GeSe2 in the amorphous state, reaction Se-Se + CH3OH → Se-OCH3 + H-Se of one molecule with one Se-Se bond, at one 2.35 Å bond picked as typical, with the attacked Se bonded to 1 Se and 1 Ge, and the leaving Se to 1 Se and 1 Ge at an angle of 100° to the bond, at the transition state | r2SCAN+rVV10 (remark: a learned potential made the glass; the highest of 2 saddles) | net charge on the attacked Se by Bader partitioning 0.19 e | net Bader charge on the departing Se 0.05 e | QTAIM charge of the molecule's O atom -1.04 e | QTAIM charge of the transferred H atom 0.10 e